IrGe [P6_3/mmc] was studied in r2SCAN, where its density of states within about 0.2 eV of the Fermi level equals 0.343 states/eV per atom, its mean Fermi velocity equals 8.781 10⁵ m/s and its energy relative to the Pnma structure equals 57.42 meV/atom.
Within LDA, Ga5AlP2Sb4 [C2] is found to have a calculated smallest direct gap of 0.426 eV.